Formula; System; Method; Remark; Result
an isolated pair of neutral K and Ni atoms; lowest electronic state found, relative to the separate atoms; scalar-relativistic ωB97M-V; not checked against measurements; "interaction energy (1.1 Å apart) 40.50 eV; interaction energy (1.2 Å apart) 25.20 eV; interaction energy (1.3 Å apart) 15.43 eV; interaction energy (1.4 Å apart) 9.326 eV; interaction energy (1.5 Å apart) 5.613 eV; interaction energy (1.6 Å apart) 3.410 eV"
free pair of neutral carbon and lanthanum atoms; zero of energy at infinitely separated atoms, lowest electronic state obtained; scalar-relativistic PBE0; not checked against measurements; "interaction energy (0.15 Å apart) 10989.1 eV; interaction energy (0.2 Å apart) 6297.3 eV; interaction energy (0.25 Å apart) 3880.2 eV; interaction energy (0.3 Å apart) 2553.2 eV; interaction energy (0.35 Å apart) 1774.9 eV; interaction energy (0.4 Å apart) 1275.9 eV"
free pair of neutral strontium and osmium atoms; zero of energy at infinitely separated atoms, lowest electronic state obtained; scalar-relativistic ωB97M-V; "not checked against measurements; lacks spin-orbit coupling, which matters here"; "interaction energy (1.1 Å apart) 140.9 eV; interaction energy (1.2 Å apart) 87.93 eV; interaction energy (1.3 Å apart) 54.82 eV; interaction energy (1.4 Å apart) 33.86 eV; interaction energy (1.5 Å apart) 20.57 eV; interaction energy (1.6 Å apart) 12.26 eV"
free pair of neutral magnesium and cobalt atoms; zero of energy at infinitely separated atoms, lowest electronic state obtained; scalar-relativistic PBE0; not checked against measurements; "interaction energy (0.45 Å apart) 875.3 eV; interaction energy (0.5 Å apart) 641.7 eV; interaction energy (0.6 Å apart) 369.1 eV; interaction energy (0.7 Å apart) 226.7 eV; interaction energy (0.8 Å apart) 140.6 eV; interaction energy (0.9 Å apart) 85.93 eV"
free pair of neutral potassium and zirconium atoms; zero of energy at infinitely separated atoms, lowest electronic state obtained; scalar-relativistic r2SCAN; "not checked against measurements; r2SCAN's free Zr atom has a configuration that isn't the lowest in CCSD(T)"; "interaction energy (1 Å apart) 133.4 eV; interaction energy (1.1 Å apart) 89.69 eV; interaction energy (1.2 Å apart) 61.23 eV; interaction energy (1.3 Å apart) 42.16 eV; interaction energy (1.4 Å apart) 29.16 eV; interaction energy (1.5 Å apart) 20.10 eV"
free pair of neutral vanadium and platinum atoms; zero of energy at infinitely separated atoms, lowest electronic state obtained; scalar-relativistic r2SCAN; not checked against measurements; "interaction energy (0.3 Å apart) 9979.2 eV; interaction energy (0.35 Å apart) 6659.3 eV; interaction energy (0.4 Å apart) 4542.9 eV; interaction energy (0.45 Å apart) 3184.6 eV; interaction energy (0.5 Å apart) 2297.1 eV; interaction energy (0.6 Å apart) 1263.5 eV"
free pair of neutral argon and lutetium atoms; zero of energy at infinitely separated atoms, lowest electronic state obtained; scalar-relativistic ωB97M-V; not checked against measurements; "interaction energy (1.3 Å apart) 44.10 eV; interaction energy (1.4 Å apart) 30.83 eV; interaction energy (1.5 Å apart) 21.65 eV; interaction energy (1.6 Å apart) 15.22 eV; interaction energy (1.8 Å apart) 7.503 eV; interaction energy (2 Å apart) 3.750 eV"
free pair of neutral germanium and lanthanum atoms; zero of energy at infinitely separated atoms, lowest electronic state obtained; scalar-relativistic LDA; not checked against measurements; "interaction energy (0.3 Å apart) 10507.3 eV; interaction energy (0.35 Å apart) 7116.2 eV; interaction energy (0.4 Å apart) 4911.4 eV; interaction energy (0.45 Å apart) 3443.3 eV; interaction energy (0.5 Å apart) 2496.3 eV; interaction energy (0.6 Å apart) 1407.5 eV"
free pair of neutral beryllium and xenon atoms; zero of energy at infinitely separated atoms, lowest electronic state obtained; scalar-relativistic r2SCAN; not checked against measurements; "interaction energy (0.9 Å apart) 85.27 eV; interaction energy (1 Å apart) 60.06 eV; interaction energy (1.1 Å apart) 42.76 eV; interaction energy (1.2 Å apart) 30.42 eV; interaction energy (1.3 Å apart) 21.56 eV; interaction energy (1.4 Å apart) 15.31 eV"
free pair of neutral boron and manganese atoms; zero of energy at infinitely separated atoms, lowest electronic state obtained; scalar-relativistic CCSD(T); not checked against measurements; "interaction energy (0.8 Å apart) 52.99 eV; interaction energy (1 Å apart) 17.70 eV; interaction energy (1.1 Å apart) 10.16 eV; interaction energy (1.2 Å apart) 5.726 eV; interaction energy (1.3 Å apart) 3.075 eV; interaction energy (1.4 Å apart) 1.522 eV"
free pair of neutral arsenic and gold atoms; zero of energy at infinitely separated atoms, lowest electronic state obtained; scalar-relativistic PBE0; not checked against measurements; "interaction energy (1.4 Å apart) 31.03 eV; interaction energy (1.5 Å apart) 18.48 eV; interaction energy (1.6 Å apart) 10.45 eV; interaction energy (1.8 Å apart) 2.057 eV; interaction energy (2 Å apart) -1.173 eV; interaction energy (2.2 Å apart) -2.189 eV"
free pair of neutral selenium and cesium atoms; zero of energy at infinitely separated atoms, lowest electronic state obtained; scalar-relativistic r2SCAN; not checked against measurements; "interaction energy (0.7 Å apart) 918.2 eV; interaction energy (0.8 Å apart) 558.5 eV; interaction energy (0.9 Å apart) 351.2 eV; interaction energy (1 Å apart) 230.5 eV; interaction energy (1.1 Å apart) 156.0 eV; interaction energy (1.2 Å apart) 107.2 eV"
free pair of neutral silicon and copper atoms; zero of energy at infinitely separated atoms, lowest electronic state obtained; scalar-relativistic PBE0; not checked against measurements; "interaction energy (0.2 Å apart) 7741.7 eV; interaction energy (0.25 Å apart) 4886.2 eV; interaction energy (0.3 Å apart) 3189.7 eV; interaction energy (0.35 Å apart) 2160.3 eV; interaction energy (0.4 Å apart) 1502.0 eV; interaction energy (0.45 Å apart) 1073.2 eV"
free pair of neutral fluorine and krypton atoms; zero of energy at infinitely separated atoms, lowest electronic state obtained; scalar-relativistic PBE0; not checked against measurements; "interaction energy (1.6 Å apart) 3.165 eV; interaction energy (1.8 Å apart) 1.091 eV; interaction energy (2 Å apart) 0.248 eV; interaction energy (2.2 Å apart) -0.039 eV; interaction energy (2.4 Å apart) -0.103 eV"
free pair of neutral calcium and barium atoms; zero of energy at infinitely separated atoms, lowest electronic state obtained; scalar-relativistic PBE0; not checked against measurements; "interaction energy (1.3 Å apart) 64.17 eV; interaction energy (1.4 Å apart) 46.30 eV; interaction energy (1.5 Å apart) 33.44 eV; interaction energy (1.6 Å apart) 24.27 eV; interaction energy (1.8 Å apart) 12.81 eV; interaction energy (2 Å apart) 6.785 eV"
free pair of neutral barium and iridium atoms; zero of energy at infinitely separated atoms, lowest electronic state obtained; scalar-relativistic r2SCAN; not checked against measurements; "interaction energy (0.4 Å apart) 8978.5 eV; interaction energy (0.45 Å apart) 6258.2 eV; interaction energy (0.5 Å apart) 4516.1 eV; interaction energy (0.6 Å apart) 2501.3 eV; interaction energy (0.7 Å apart) 1436.8 eV; interaction energy (0.8 Å apart) 858.8 eV"
free pair of neutral sulfur and krypton atoms; zero of energy at infinitely separated atoms, lowest electronic state obtained; scalar-relativistic MP2; not checked against measurements; "interaction energy (1.5 Å apart) 13.83 eV; interaction energy (1.6 Å apart) 8.915 eV; interaction energy (1.8 Å apart) 3.805 eV; interaction energy (2 Å apart) 1.872 eV; interaction energy (2.2 Å apart) 1.272 eV; interaction energy (2.4 Å apart) 1.143 eV"
an isolated pair of neutral Na and Tl atoms; lowest electronic state found, relative to the separate atoms; scalar-relativistic LDA; not checked against measurements; "interaction energy (0.6 Å apart) 751.3 eV; interaction energy (0.7 Å apart) 444.3 eV; interaction energy (0.8 Å apart) 276.5 eV"
free pair of neutral phosphorus and manganese atoms; zero of energy at infinitely separated atoms, lowest electronic state obtained; scalar-relativistic LDA; not checked against measurements; "interaction energy (1.8 Å apart) -2.541 eV; interaction energy (2 Å apart) -3.142 eV"
free pair of neutral tantalum and iridium atoms; zero of energy at infinitely separated atoms, lowest electronic state obtained; scalar-relativistic PBE0; not checked against measurements; interaction energy (1 Å apart) 276.6 eV
free pair of neutral titanium and germanium atoms; zero of energy at infinitely separated atoms, lowest electronic state obtained; scalar-relativistic CCSD(T); not checked against measurements; "interaction energy (0.6 Å apart) 659.7 eV; interaction energy (0.7 Å apart) 392.7 eV; interaction energy (0.8 Å apart) 248.8 eV; interaction energy (0.9 Å apart) 160.4 eV; interaction energy (1 Å apart) 102.9 eV; interaction energy (1.1 Å apart) 65.95 eV"
an isolated pair of neutral Cr and Rh atoms; lowest electronic state found, relative to the separate atoms; scalar-relativistic CCSD(T); not checked against measurements; "interaction energy (0.3 Å apart) 7153.4 eV; interaction energy (0.35 Å apart) 4791.5 eV; interaction energy (0.4 Å apart) 3343.6 eV; interaction energy (0.45 Å apart) 2397.2 eV; interaction energy (0.5 Å apart) 1762.0 eV; interaction energy (0.6 Å apart) 987.4 eV"
free pair of neutral silver and indium atoms; zero of energy at infinitely separated atoms, lowest electronic state obtained; scalar-relativistic MP2; not checked against measurements; "interaction energy (1.5 Å apart) 29.42 eV; interaction energy (1.6 Å apart) 18.17 eV; interaction energy (1.8 Å apart) 6.138 eV; interaction energy (2 Å apart) 1.069 eV; interaction energy (2.2 Å apart) -1.006 eV; interaction energy (2.4 Å apart) -1.773 eV"
free pair of neutral magnesium and cadmium atoms; zero of energy at infinitely separated atoms, lowest electronic state obtained; scalar-relativistic ωB97M-V; not checked against measurements; "interaction energy (1.1 Å apart) 67.00 eV; interaction energy (1.2 Å apart) 44.11 eV; interaction energy (1.3 Å apart) 29.87 eV; interaction energy (1.4 Å apart) 20.82 eV; interaction energy (1.5 Å apart) 14.89 eV; interaction energy (1.6 Å apart) 10.79 eV"